First-principles data

HSE06 predicts that a normal Si–Si bond in the vicinity of the Si(110)-SiO2 interface (model no. 2) (1.8 Å into the Si from interface 2, at a site bonded to 1 O + 3 Si) (remark: one site in one model; shallow levels aren't counted) has a charge state stable for all Fermi levels in the Si band gap of 0.00 e.